crystal & symmetry & system & functional & remark & computed energy band gap [eV] & experimental value \\
\hline
(010) SrSbO$_{2}$Cl surface & P2$_{1}$/m & film thickness 12.5 Å & HISS & - & 4.7 & - \\
PdGeS$_{3}$ & Cmc2$_{1}$ & free-standing 2D crystal, number of layers: 2 & PBEsol+DMFT & - & 0.9 & - \\
(110) WTiO$_{4}$ surface & I4$_{1}$md & film thickness 7.1 Å & HSE12 & doubtful & 0.4 & - \\
(010) YScInN$_{3}$ surface & Pmmn & film thickness 11.8 Å & DFT-HSE06 & - & 2.2 & - \\
(001) potassium uranate surface & I4/mmm & film thickness 6.6 Å & DFT-r2SCAN & - & 2.2 & - \\
InBiO2 & - & (10-10) film, about 9 Å thick (on the ordered crystal's own axes), with Au for the outermost Bi & DFT-r2SCAN & - & 0.0 & - \\
(010) In$_{2}$ZrF$_{6}$ surface & C2/m & film thickness 3.9 Å & DFT-r2SCAN & - & 4.3 & - \\
Ga3AlSeTe5 & Cm & (010) surface, 6.2 Å film & DFT-PBEsol & - & 0.8 & - \\
Nb$_{3}$Te & Pm-3n & - & rSCAN & - & 0.0 & band gap 0 eV (A15, a metal, no gap) \\
Ag$_{2}$PdF$_{4}$ & - & thin film exposing the (010) face, approximately 9 Å thick, indexed in the ordered unit cell, with H on the outermost F sites & DFT-r2SCAN & - & 1.1 & - \\
(100) LaPtGa$_{3}$ surface & I4mm & film thickness 10.8 Å & DFT-HSE06 & - & 0.0 & - \\
(110) Sc$_{4}$FeAl$_{3}$ surface & P4/mmm & film thickness 11.3 Å & DFT-HSE06 & - & 0.0 & - \\